Y$_6$BiSe$_5$ in C2/m, neutral boron at an interstitial site (B$_{i}$), 36-atom supercell by r2SCAN -> density of states within about 0.4 eV of the Fermi level 0.408 states/eV per atom
Na3HoCl6 in P21/c, #14, (001) facet, thickness t = 10.1 Å by PBEsol -> net moment 0.4 μB/atom
Po2Bi2Se in R-3m, neutral Bi vacancy, 35-atom cell by HSE06+D3(BJ) (remark: doubtful) -> net spin moment of the cell 3 μB
MnZnF$_4$ in Pnc2, neutral missing fluorine atom (v$_{F}$) (next to 1 Mn and 2 Zn), 24-atom supercell by PBEsol+DMFT (remark: not the ground state) -> largest lasting moment of a d shell in the paramagnet 4.923 μB, largest instantaneous moment of a d shell 4.931 μB